{"compound": "Y2GaTaO7", "space_group": "Imma", "method": "r²SCAN+U, scaled to measurement", "Mn⁴⁺ ²E emission energy (r2SCAN+U) [eV]": 1.80}
{"compound": "KTa(BO3)2", "space_group": "R-3", "method": "r²SCAN+U, scaled to measurement", "Mn⁴⁺ ²E emission energy (r2SCAN+U) [eV]": 1.85}
{"compound": "Ba3AgSbO6", "space_group": "R-3c", "system": "ion: Mn4+", "method": "r²SCAN+U, scaled to measurement", "Mn⁴⁺ ²E emission energy (r2SCAN+U) [eV]": 1.82}
{"compound": "AlSnTaO6", "space_group": "P42nm", "system": "ion: Mn4+", "method": "r²SCAN+U, scaled to measurement", "Mn⁴⁺ ²E emission energy (r2SCAN+U) [eV]": 1.83}
{"compound": "Al(OH)2Cl·2H2O", "space_group": "C2/c", "method": "r²SCAN+U, scaled to measurement", "Mn⁴⁺ ²E emission energy (r2SCAN+U) [eV]": 1.75}
{"compound": "MgAl2O4 spinel", "space_group": "Fd-3m", "method": "r²SCAN+U, scaled to measurement", "Mn⁴⁺ ²E emission energy (r2SCAN+U) [eV]": 1.86}
{"compound": "ScIn(AsO4)2", "space_group": "P2_1/c", "system": "ion: Mn4+", "method": "r²SCAN+U, scaled to measurement", "Mn⁴⁺ ²E emission energy (r2SCAN+U) [eV]": 1.80}